First-principles data

gaseous Nb(tBu)F4⁺, doublet, cation of: (tert-butyl)tetrafluoroniobium | ωB97X-D3(BJ) (remark: the ion is at best metastable) | central atom–ligand distance d(Nb–C): 2.550 Å | shortest centre–ligand Nb–F bond distance: 1.808 Å | center-to-ligand d_max(Nb–F): 1.814 Å | smallest ∠(C–Nb–F): 82 degrees | maximum bond angle θ(C-Nb-F): 179 degrees | narrowest F–Nb–F angle: 97 degrees